isolated slab with 6 metal-atom layers built from bulk ferroelectric Pca21 ZrO2 in the (001) orientation, polar axis c, 1×2 cell, with 2 × (OH⁻ added on the positive face and H⁺ added on the negative face), doped with 2 Nd for Zr and 1 O vacancy per 53 Å² cell, dopants in the middle layers by one-shot HSE06 on r²SCAN+rVV10 orbitals and geometries (remark: not checked against measurements; includes a rearrangement of a face) -> solution energy of neodymium for host + hexagonal Nd2O3 → Nd-doped host + monoclinic ZrO2 -0.142 eV per Nd